Simulation summary

GaAl4BAs6 [Cm] was studied in PET-OMat-S+D3(BJ) (machine-learned potential), where its energy of formation equals -0.23 eV per atom.